Within DFT-r2SCAN, Au1 Cu2 Pt1 (Cmmm) is found to have a main component Vzz of the EFG tensor at Au of 11.0 ×10²¹ V/m², an EFG asymmetry parameter η at the Au site of 0.98, an unsigned quadrupole coupling constant (QCC) of Au of 146 MHz and a max. NQR freq. (Au) of 84.0 MHz.

Within DFT-r2SCAN, Ga3 Pt1 Sr2 (P6̄m2) is found to have a main component Vzz of the EFG tensor at Pt of 15.9 ×10²¹ V/m² and an EFG asymmetry parameter η at the Pt site of 0.00.

Sr2PtCu (R3m) was studied in r2SCAN+rVV10, where its main component Vzz of the EFG tensor at Pt equals 19.5 ×10²¹ V/m² and its EFG asymmetry parameter η at the Pt site equals 0.00.

Ga2 La1 Pt2 Y1 (P3̄m1) was studied in DFT-r2SCAN, where its main component Vzz of the EFG tensor at Pt equals 39.5 ×10²¹ V/m² and its EFG asymmetry parameter η at the Pt site equals 0.00.

Ca1 Hg1 Sn1 (P6₃mc) was studied in DFT-r2SCAN, where its main component Vzz of the EFG tensor at Hg equals 9.32 ×10²¹ V/m² and its EFG asymmetry parameter η at the Hg site equals 0.00.

Within DFT-r2SCAN, HoAu4 (I4/m) is found to have a main component Vzz of the EFG tensor at Au of -8.23 ×10²¹ V/m², an EFG asymmetry parameter η at the Au site of 0.61, an unsigned quadrupole coupling constant (QCC) of Au of 109 MHz and a max. NQR freq. (Au) of 57.7 MHz.

La2IrAgAu (P4/nmm) was studied in DFT-r2SCAN, where its main component Vzz of the EFG tensor at Ir equals 17.3 ×10²¹ V/m², its EFG asymmetry parameter η at the Ir site equals 0.00, its unsigned quadrupole coupling constant (QCC) of Ir equals 341 MHz and its max. NQR freq. (Ir) equals 170 MHz.

Ir2 Mn2 Rh3 (C2/m) was studied in DFT-r2SCAN, where its main component Vzz of the EFG tensor at Ir equals 1.30 ×10²¹ V/m² and its EFG asymmetry parameter η at the Ir site equals 0.50.

Within DFT-r2SCAN, Ir2 La5 Pt1 (Cmcm) is found to have a main component Vzz of the EFG tensor at Ir of -8.55 ×10²¹ V/m², an EFG asymmetry parameter η at the Ir site of 0.33, an unsigned quadrupole coupling constant (QCC) of Ir of 169 MHz, a max. NQR freq. (Ir) of 85.9 MHz, a main component Vzz of the EFG tensor at Pt of 7.13 ×10²¹ V/m² and an EFG asymmetry parameter η at the Pt site of 0.58.

AcRuOsSi2 (I-4m2) was studied in DFT-r2SCAN, where its main component Vzz of the EFG tensor at Os equals 19.7 ×10²¹ V/m², its EFG asymmetry parameter η at the Os site equals 0.00, its unsigned quadrupole coupling constant (QCC) of Os equals 409 MHz and its max. NQR freq. (Os) equals 204 MHz.

La3 Pt2 Sn3 (Cmcm) was studied in DFT-r2SCAN, where its main component Vzz of the EFG tensor at Pt equals 16.0 ×10²¹ V/m² and its EFG asymmetry parameter η at the Pt site equals 0.26.

Within DFT-r2SCAN, CaLaGa (Cmcm) is found to have a main component Vzz of the EFG tensor at Ca of -1.41 ×10²¹ V/m², an EFG asymmetry parameter η at the Ca site of 0.11, an unsigned quadrupole coupling constant (QCC) of Ca of 1.39 MHz, a max. NQR freq. (Ca) of 0.298 MHz, a main component Vzz of the EFG tensor at La of 9.40 ×10²¹ V/m² and an EFG asymmetry parameter η at the La site of 0.09.

In2 Pt1 Sc1 (Cmcm) was studied in DFT-r2SCAN, where its main component Vzz of the EFG tensor at Pt equals 9.67 ×10²¹ V/m² and its EFG asymmetry parameter η at the Pt site equals 0.27.

Within DFT-r2SCAN, Sc2NiAuC (P4/mmm) is found to have a main component Vzz of the EFG tensor at Au of -7.54 ×10²¹ V/m², an EFG asymmetry parameter η at the Au site of 0.00, an unsigned quadrupole coupling constant (QCC) of Au of 99.8 MHz and a max. NQR freq. (Au) of 49.9 MHz.

Within DFT-r2SCAN, Gd3 Ge13 Os4 (Pm3̄n) is found to have a main component Vzz of the EFG tensor at Os of 4.71 ×10²¹ V/m² and an EFG asymmetry parameter η at the Os site of 0.00.

Within DFT-r2SCAN, Ba2 Ir3 Pt1 Sb4 (P4̄m2) is found to have a main component Vzz of the EFG tensor at Pt of 8.18 ×10²¹ V/m² and an EFG asymmetry parameter η at the Pt site of 0.00.

cubic Laves phase UOs₂ was studied in DFT-r2SCAN, where its main component Vzz of the EFG tensor at Os equals -24.3 ×10²¹ V/m², its EFG asymmetry parameter η at the Os site equals 0.00, its unsigned quadrupole coupling constant (QCC) of Os equals 506 MHz and its max. NQR freq. (Os) equals 253 MHz.

Au1 Pu1 Te3 Tl1 (Cmcm) was studied in r2SCAN+rVV10, where its main component Vzz of the EFG tensor at Au equals -5.55 ×10²¹ V/m², its EFG asymmetry parameter η at the Au site equals 0.03, its unsigned quadrupole coupling constant (QCC) of Au equals 73.4 MHz and its max. NQR freq. (Au) equals 36.7 MHz.

IrGe4 (Ccce) was studied in DFT-r2SCAN, where its main component Vzz of the EFG tensor at Ir equals 16.6 ×10²¹ V/m², its EFG asymmetry parameter η at the Ir site equals 0.38, its unsigned quadrupole coupling constant (QCC) of Ir equals 328 MHz and its max. NQR freq. (Ir) equals 168 MHz.

Within r2SCAN+rVV10, Au2 Rb2 S1 Se1 (Amm2) is found to have a main component Vzz of the EFG tensor at Au of -51.8 ×10²¹ V/m², an EFG asymmetry parameter η at the Au site of 0.09, an unsigned quadrupole coupling constant (QCC) of Au of 685 MHz and a max. NQR freq. (Au) of 343 MHz.

Within DFT-r2SCAN, Ca2Pt6SiB (R-3m) is found to have a main component Vzz of the EFG tensor at Pt of -22.4 ×10²¹ V/m² and an EFG asymmetry parameter η at the Pt site of 0.00.

Within r2SCAN+rVV10, RbPbIrCl6 (P-31c) is found to have a main component Vzz of the EFG tensor at Ir of 1.47 ×10²¹ V/m², an EFG asymmetry parameter η at the Ir site of 0.00, an unsigned quadrupole coupling constant (QCC) of Ir of 29.0 MHz and a max. NQR freq. (Ir) of 14.5 MHz.

Ca2 Ge3 Nb1 Pt4 (P4̄m2) was studied in DFT-r2SCAN, where its main component Vzz of the EFG tensor at Nb equals 0.26 ×10²¹ V/m².

Within r2SCAN+rVV10, As1 Ir1 La3 (Cmcm) is found to have a main component Vzz of the EFG tensor at Ir of -9.35 ×10²¹ V/m², an EFG asymmetry parameter η at the Ir site of 0.55, an unsigned quadrupole coupling constant (QCC) of Ir of 184 MHz and a max. NQR freq. (Ir) of 96.8 MHz.